| compound | space group | case | experimental value | functional | remark | specific surface energy [J/m2] |
|---|---|---|---|---|---|---|
| RuBa$_2$O$_2$Se$_2$(0 1 0) | C2/m | 6.0 Å slab | - | r²SCAN | - | 0.71 |
| Pd$_4$Nb(1 0 0) | I4/m | 9.4 Å slab | - | PBEsol | - | 2.31 |
| BaPd2Al5 | Immm | (010) surface, 11.0 Å film | - | r²SCAN+SOC | doubtful: it includes the strain energy of another functional's geometry | 1.17 |
| Ga$_3$MgCa(1 0 0) | I$\bar{4}$m2 | 4.2 Å slab | - | PBEsol | - | 0.88 |
| Ga$_4$Ir$_5$Nb(1 1 0) | P4/mmm | 6.2 Å slab | - | PBEsol | - | 2.08 |
| In$_2$TeMoO$_8$(0 1 0) | Cmmm | 3.5 Å slab | - | SevenNet-l3i5 (machine-learned potential) | - | 0.65 |
| Fe (iron) | R$\bar{3}$m | (0001) surface plane, 19.3 Å slab | Fe (phase not stated): mean surface energy = 2 J/m² (solid, at elevated temperature) | SevenNet-0 (machine-learned potential) | - | 1.28 |
| La3Rh2CuIn3 | P-62m | (10-10) surface, 6.5 Å film | - | PBEsol | - | 1.15 |
| BaBiBO4 | C2/m | (110) surface, 9.5 Å film | - | PBEsol | - | 0.70 |
| Cs$_2$TeI$_4$(1 0 1) | I4/mmm | 6.4 Å slab | - | r²SCAN | - | 0.07 |
| VScSb(0 0 1) | Pnma | 12.6 Å slab | - | HSE06 | doubtful: it includes the strain energy of another functional's geometry | 1.71 |
| Cu$_2$YLaO$_4$(11$\bar{2}$0) | P$\bar{3}$m1 | 7.3 Å slab | - | r²SCAN | - | 0.84 |
| PdPtLa$_2$(11$\bar{2}$0) | R$\bar{3}$m | 4.2 Å slab | - | PBEsol | - | 1.02 |
| PdSrTe(1 1 0) | I4$_1$md | 9.4 Å slab | - | PBEsol | - | 0.59 |
| RuPt2Al4 | R-3m | (0001) surface, 13.7 Å film | - | HSE12s+SOC | doubtful: it includes the strain energy of another functional's geometry | 1.67 |
| Al$_2$Co$_3$Si(1 1 0) | P4/mmm | 7.9 Å slab | - | LDA | doubtful: it includes the strain energy of another functional's geometry | 2.13 |
| GaAg$_2$Sr$_2$(1 0 0) | C2/c | 20.0 Å slab | - | HISS | doubtful: it includes the strain energy of another functional's geometry | 0.53 |
| AlPtFeHf(1 1 0) | F$\bar{4}$3m | 10.9 Å slab | - | r²SCAN | - | 1.82 |
| OsPuB$_4$(0 1 0) | Cmmm | 9.4 Å slab | - | optPBE-vdW | not the ground state; doubtful: it includes the strain energy of another functional's geometry | 2.72 |
| Cu$_5$CoTi$_6$(0 1 0) | Cmm2 | 12.9 Å slab | - | optPBE-vdW | doubtful: it includes the strain energy of another functional's geometry | 1.75 |
| K4BeP2 | R-3m | (11-20) surface, 8.3 Å film | - | PBEsol | - | 0.36 |
| IrCdRbCl$_6$(11$\bar{2}$0) | P312 | 6.5 Å slab | - | r²SCAN | - | 0.36 |
| PdCa$_3$(1 0 0) | Pnma | 7.7 Å slab | - | MACE-MPA-0 (machine-learned potential) | - | 0.52 |
| ordered Hf$_{0.6}$Ti$_{0.4}$N(0 0 1) | I4/mmm | 11.0 Å slab | - | PET-OMAD-S (machine-learned potential) | - | 1.16 |